First-principles data

| Formula | System | Method | Remark | O 1s BE shift (initial state only) vs. mean O BE of the defect-free film [eV] | Initial-state O 1s core-level binding energy shift relative to the same atom in the defect-free structure [eV] |
|---|---|---|---|---|---|
| a-InGaZnO4 (cooling rate 3 K/ps) | O atom (bonded to 1 Ga and 2 Zn; 3.60 Å from the defect) at an O vacancy holding one H (charge +1; as H on metal; the missing O was bonded to 3 In and 1 Zn; nearest metals In at 2.1 Å, In at 2.1 Å, In at 2.5 Å, Zn at 2.7 Å and Ga at 3.1 Å) | r2SCAN | not checked against measurements; a learned potential made the glass; without the cell's charged background, about 0.2 eV higher per unit of positive charge; with the core hole its sign may differ | -0.23 | 0.06 |